Calculated properties

Formula; Symmetry; Functional; Remark; Enthalpy of mixing ΔH_mix from the Pm end members Co9Ag2Cu and Ir9Ag2Cu [meV atom⁻¹]
Co8IrAg2Cu; Pm; r2SCAN; doubtful: it includes the strain energy of another functional's geometry; -3.147